## (110) WPd3Cu2 surface (#123), 5.9 Å thick film
r²SCAN results
average nearest-neighbour interatomic distance: 2.608 angstrom
slab thickness between the outermost nuclei: 4.005 angstrom
minimum distance between any two atoms: 2.554 angstrom

## (100) SrTiIr surface (#129), 6.4 Å thick film
r²SCAN results
average nearest-neighbour interatomic distance: 2.715 angstrom
slab thickness between the outermost nuclei: 4.183 angstrom
minimum distance between any two atoms: 2.372 angstrom

## (010) ScIn2N3 surface (#71), 4.6 Å thick film
HSE06 results
average nearest-neighbour interatomic distance: 2.245 angstrom
slab thickness between the outermost nuclei: 2.343 angstrom
minimum distance between any two atoms: 2.181 angstrom

## (100) LaZnAs2 surface (#129), 8.1 Å thick film
r²SCAN results
average nearest-neighbour interatomic distance: 2.631 angstrom
slab thickness between the outermost nuclei: 7.167 angstrom
minimum distance between any two atoms: 2.435 angstrom

## V2IrC (R3m), (11-20) surface, 7.1 Å film
r²SCAN results
average nearest-neighbour interatomic distance: 2.095 angstrom
slab thickness between the outermost nuclei: 5.859 angstrom
minimum distance between any two atoms: 1.958 angstrom

## (001) TiVGe surface (#62), 12.0 Å thick film
r²SCAN results
average nearest-neighbour interatomic distance: 2.532 angstrom
slab thickness between the outermost nuclei: 10.42 angstrom
minimum distance between any two atoms: 2.495 angstrom

## (101) Ca2Rh surface (#140), 6.9 Å thick film
r²SCAN results
average nearest-neighbour interatomic distance: 2.815 angstrom
slab thickness between the outermost nuclei: 5.477 angstrom
minimum distance between any two atoms: 2.715 angstrom

## (100) Li2MnTeO6 surface (#5), 4.7 Å thick film
HSE06 results
average nearest-neighbour interatomic distance: 1.829 angstrom
slab thickness between the outermost nuclei: 3.818 angstrom
minimum distance between any two atoms: 1.660 angstrom

## (101) CaAu4Ag2 surface (#139), 8.5 Å thick film
r²SCAN results
average nearest-neighbour interatomic distance: 2.814 angstrom
slab thickness between the outermost nuclei: 6.702 angstrom
minimum distance between any two atoms: 2.740 angstrom

## PdSe2, (11-20)-oriented film, thickness of about 8 Å, with substitution of the outermost Pd by Mo
PBEsol results
average nearest-neighbour interatomic distance: 2.390 angstrom
thickness between the outermost atoms: 6.591 angstrom
distance from a substituted site to the nearest host atom in the film: 2.353 angstrom

## ordered In0.25Ga0.75Se (#10), freestanding sheet, 2 ML
HSE06+D3 results
average nearest-neighbour interatomic distance: 2.479 angstrom
thickness between the outermost atoms: 13.39 angstrom
avg. interlayer spacing: 8.432 angstrom

## Rh4Zn3Sb (I4/mmm), (100) surface, 8.6 Å film
r²SCAN results
average nearest-neighbour interatomic distance: 2.571 angstrom
slab thickness between the outermost nuclei: 6.885 angstrom
minimum distance between any two atoms: 2.539 angstrom

## Bi5Sb7, (010) film, about 13 Å thick ({11-20} on the underlying hexagonal axes), with As for the outermost Sb
PBEsol results
average nearest-neighbour interatomic distance: 2.853 angstrom
thickness between the outermost atoms: 10.80 angstrom
distance from a substituted site to the nearest host atom in the film: 2.718 angstrom

## Sc2CF2 (#164), freestanding sheet, 4 ML
HSE06+D3 results
average nearest-neighbour interatomic distance: 2.212 angstrom
thickness between the outermost atoms: 25.32 angstrom
avg. interlayer spacing: 6.851 angstrom

## SnAs (#160), freestanding sheet, 3 ML
r2SCAN+D3(BJ) results
average nearest-neighbour interatomic distance: 2.631 angstrom
thickness between the outermost atoms: 21.61 angstrom
avg. interlayer spacing: 8.168 angstrom

## W8Ru (I4/mmm), (110) surface, 13.3 Å film
r²SCAN results
average nearest-neighbour interatomic distance: 2.681 angstrom
slab thickness between the outermost nuclei: 11.07 angstrom
minimum distance between any two atoms: 2.643 angstrom

## (11-20) MgCd3S3Se surface (#156), 6.2 Å thick film
HSE06 results
average nearest-neighbour interatomic distance: 2.474 angstrom
slab thickness between the outermost nuclei: 4.705 angstrom
minimum distance between any two atoms: 2.376 angstrom

## (100) Ba6CaMg surface (#139), 9.5 Å thick film
PBEsol results
average nearest-neighbour interatomic distance: 3.844 angstrom
slab thickness between the outermost nuclei: 6.668 angstrom
minimum distance between any two atoms: 3.540 angstrom

## (100) CoMnS3 surface (#11), 11.3 Å thick film
PBEsol results
average nearest-neighbour interatomic distance: 2.208 angstrom
slab thickness between the outermost nuclei: 10.74 angstrom
minimum distance between any two atoms: 2.151 angstrom

## (100) Hf2Rh2Au surface (#127), 7.4 Å thick film
PBEsol results
average nearest-neighbour interatomic distance: 2.668 angstrom
slab thickness between the outermost nuclei: 5.969 angstrom
minimum distance between any two atoms: 2.614 angstrom

## (100) VHfTaO6 surface (#102), 9.5 Å thick film
HSE06 results
average nearest-neighbour interatomic distance: 1.927 angstrom
slab thickness between the outermost nuclei: 9.174 angstrom
minimum distance between any two atoms: 1.827 angstrom

## RhNiCu2 (I-4m2), (100) surface, 3.6 Å film
PBEsol results
average nearest-neighbour interatomic distance: 2.416 angstrom
slab thickness between the outermost nuclei: 2.195 angstrom
minimum distance between any two atoms: 2.366 angstrom

## (010) BaSrCrO4 surface (#11), 8.7 Å thick film
HSE06 results
average nearest-neighbour interatomic distance: 1.974 angstrom
slab thickness between the outermost nuclei: 8.146 angstrom
minimum distance between any two atoms: 1.724 angstrom

## (100) NiSbAs surface (#31), 9.3 Å thick film
r²SCAN results
average nearest-neighbour interatomic distance: 2.349 angstrom
slab thickness between the outermost nuclei: 7.539 angstrom
minimum distance between any two atoms: 2.245 angstrom